Calculated properties

r2SCAN molecular dynamics gives one impact of a neutral 50 eV Ar atom on pristine (100) facet of TiN (incident at 55° from the normal, on a line that passes 1.00 Å from N at the top and 0.68 Å from Ti 0.2 Å below the top, slab at 0 K) (remark: one trajectory, not a mean) a kinetic energy of the retained atoms at the end of the 347 fs run of 6.15 eV, a final ΔE_pot (t = 347 fs) of 6.08 eV and an energy dissipated by the damping representing the surrounding solid by the end of the 347 fs run of 12.20 eV.